DFT results

[G0W0 from r²SCAN] MgCd3Te4 (P-43m): theoretical difference between the direct and fundamental G0W0 band gaps without excitonic effects = 0.00 eV
[DFT (r2SCAN)] Ni4Pd (Immm): total magnetic moment per atom = 0.68 μ_B/atom
[a hydrogen-like model (on r²SCAN's band mass)] Bi2O3 (P-421c), Si on Bi's site (remark: a hydrogen-like estimate): HSE06 donor charge transition level below the conduction band minimum = 0.00 eV, HSE06 depth of the defect's deepest level from the nearer band edge = 0.00 eV
[DFT (r2SCAN)] Y2Al3Si (Pmm2): E_form = -0.58 eV atom⁻¹
[DFT (r2SCAN)] Gd2NiRu3 (P63/mmc): E_form = -0.26 eV atom⁻¹
[DFT (r2SCAN)] LiHfSe2 (P-3m1): shear modulus μ = 40 GPa, Young's modulus E = 97 GPa
[DFT (r2SCAN)] Ni2MnGa (I4/mmm): theoretical band-gap energy = 0.00 eV [experiment: Ni2MnGa (phase not stated): band gap = 0 eV (metallic, no gap)]
[DFT (r2SCAN)] MnNi9Ga2 (P4/mmm): bulk modulus B0 = 195 GPa